First-principles data

We ran r²SCAN+rVV10 on P4/mbm Mo3B2(201) on F-43m CuI(110) and found that its shortest interatomic distance across the interface is 2.08 angstrom and its interface dipole potential step ΔV is 0.651 eV.
We ran r²SCAN+rVV10 on orthorhombic Pd7Se4 (100)/cubic ZnS (100) and found that its shortest interatomic distance across the interface is 2.40 angstrom and its interface dipole potential step ΔV is 0.0233 eV.
When hexagonal MnAs (10-10)/cubic GaP (100), lattice match 2 is calculated with r²SCAN+rVV10, the shortest interatomic distance across the interface is 2.30 angstrom.
When Fm-3m Al(100) on Pca21 HfO2(100), fit 2 is calculated with r²SCAN+rVV10, the shortest interatomic distance across the interface is 1.79 angstrom and the interface dipole potential step ΔV is 0.406 eV.
We ran r²SCAN+rVV10 on pyrite-type PdAs2 (110)/cubic La2Hf2O7 (110) and found that its shortest interatomic distance across the interface is 1.82 angstrom and its interface dipole potential step ΔV is 1.14 eV.
When α-W (110)/tetragonal ZnF2 (110) is calculated with r²SCAN+rVV10, the shortest interatomic distance across the interface is 2.29 angstrom and the interface dipole potential step ΔV is -0.831 eV.
We ran r²SCAN+rVV10 on I4/mmm La2BiO2(101) on Fm-3m Rb2O(111), fit 2 and found that its shortest interatomic distance across the interface is 2.18 angstrom and its interface dipole potential step ΔV is 1.14 eV.
When pyrite-type PdSb2 (100)/cubic RbH (100) is calculated with r²SCAN+rVV10, the shortest interatomic distance across the interface is 1.80 angstrom and the interface dipole potential step ΔV is 2.03 eV.
We ran r²SCAN+rVV10 on P3121 GaPO4(10-10) on P3121 GeO2(10-10), fit 2 and found that its shortest interatomic distance across the interface is 1.77 angstrom.
When I4/mmm WSi2(101) on Fm-3m CrN(100) is calculated with r²SCAN+rVV10, the shortest interatomic distance across the interface is 1.81 angstrom and the interface dipole potential step ΔV is 1.16 eV.
When Pm-3m RuAl(110) on Cmc21 Rb2Se3(110) is calculated with r²SCAN+rVV10, the shortest interatomic distance across the interface is 2.39 angstrom and the interface dipole potential step ΔV is 1.04 eV.
When fcc Cu (100)/HfO2 (010) (Pbca) is calculated with r²SCAN+rVV10, the shortest interatomic distance across the interface is 1.92 angstrom and the interface dipole potential step ΔV is 0.110 eV.
We ran r²SCAN+rVV10 on cubic Laves phase ZrW2 (110)/cubic PbSe (110) and found that its shortest interatomic distance across the interface is 2.56 angstrom and its interface dipole potential step ΔV is 0.0633 eV.
When P4/mmm PdHg(101) on R-3c InF3(0001) is calculated with r²SCAN+rVV10, the shortest interatomic distance across the interface is 2.33 angstrom and the interface dipole potential step ΔV is -1.78 eV.
When trigonal SiO2 (10-10)/cubic ZnS (110) is calculated with r²SCAN+rVV10, the shortest interatomic distance across the interface is 1.83 angstrom.
When cubic TmAu (100)/TiO2 (100) (P42/mnm) is calculated with r²SCAN+rVV10, the shortest interatomic distance across the interface is 2.09 angstrom and the interface dipole potential step ΔV is -1.67 eV.
When bcc Mo (110)/tetragonal YPO4 (100), lattice match 2 is calculated with r²SCAN+rVV10, the shortest interatomic distance across the interface is 2.18 angstrom and the interface dipole potential step ΔV is 0.452 eV.
We ran r²SCAN+rVV10 on tetragonal HfSiS (001)/cubic Na2S (110) and found that its shortest interatomic distance across the interface is 2.88 angstrom and its interface dipole potential step ΔV is 0.535 eV.
We ran r²SCAN+rVV10 on monoclinic Ni3Sn4 (100)/orthorhombic InS (100) and found that its shortest interatomic distance across the interface is 2.20 angstrom and its interface dipole potential step ΔV is -1.28 eV.
We ran r²SCAN+rVV10 on hexagonal La (0001)/hexagonal AlN (10-10) and found that its shortest interatomic distance across the interface is 2.52 angstrom and its interface dipole potential step ΔV is -0.220 eV.
When orthorhombic V2C (010)/trigonal CaCd2As2 (0001) is calculated with r²SCAN+rVV10, the shortest interatomic distance across the interface is 2.28 angstrom and the interface dipole potential step ΔV is 0.138 eV.
When cubic Laves phase PrPt2 (110)/cubic Li3Sb (110), lattice match 3 is calculated with r²SCAN+rVV10, the shortest interatomic distance across the interface is 2.59 angstrom and the interface dipole potential step ΔV is -0.906 eV.
When body-centered tetragonal In (001)/orthorhombic ZnSiN2 (010) is calculated with r²SCAN+rVV10, the shortest interatomic distance across the interface is 2.19 angstrom and the interface dipole potential step ΔV is -0.547 eV.
We ran r²SCAN+rVV10 on monoclinic Ta2Se3 (10-1)/cubic SrO (100) and found that its shortest interatomic distance across the interface is 3.13 angstrom and its interface dipole potential step ΔV is 0.779 eV.
We ran r²SCAN+rVV10 on trigonal Ti3O (0001)/α-Mg3Sb2 (10-11), lattice match 2 and found that its shortest interatomic distance across the interface is 2.76 angstrom and its interface dipole potential step ΔV is 1.69 eV.
When tetragonal Hf3Si2 (100)/cubic CaO (100) is calculated with r²SCAN+rVV10, the shortest interatomic distance across the interface is 2.07 angstrom and the interface dipole potential step ΔV is 2.41 eV.
When tetragonal FePd (001)/hexagonal GaN (11-20) is calculated with r²SCAN+rVV10, the shortest interatomic distance across the interface is 1.98 angstrom and the interface dipole potential step ΔV is 0.233 eV.
We ran r²SCAN+rVV10 on AuCu3-type TmIn3 (100)/hexagonal AlN (10-10) and found that its shortest interatomic distance across the interface is 2.39 angstrom and its interface dipole potential step ΔV is 0.264 eV.
We ran r²SCAN+rVV10 on P63/mmc Ti2AlN(0001) on P4/nmm SnO(001) and found that its shortest interatomic distance across the interface is 2.72 angstrom and its interface dipole potential step ΔV is 0.883 eV.
When cubic V3Sn (111)/cubic C (111), lattice match 3 is calculated with r²SCAN+rVV10, the shortest interatomic distance across the interface is 2.14 angstrom.
When bcc Cr (100)/cubic CaO (100) is calculated with r²SCAN+rVV10, the shortest interatomic distance across the interface is 2.10 angstrom and the interface dipole potential step ΔV is 1.96 eV.
We ran r²SCAN+rVV10 on hexagonal Ta5N6 (10-12)/tetragonal GeO2 (101), lattice match 2 and found that its shortest interatomic distance across the interface is 1.99 angstrom and its interface dipole potential step ΔV is -1.64 eV.